First-principles data

Crystal & System & Functional & Remark & Shortest Cu–Ti interatomic distance involving the solute [Å] & Shortest Cu–Mo interatomic distance involving the solute [Å] & Hirshfeld-projected local moment on the Cu impurity atom [μ_B] & Voronoi atomic volume of segregated Cu [Å^3] \\
\hline
Cu at the coincidence boundary between Mo (110) and Ti (0001) & lowest-energy site, 1 solute atom per 1.05 nm², 15:14 coincidence of surface unit cells, 0.4° in-plane rotation, Ti strained by 1.4% and -0.6% & DFT (r2SCAN) & an idealized interface, with no sites tried inside the Ti; the partner has distorted & 2.53 & 2.66 & 0.04 & 15.3 \\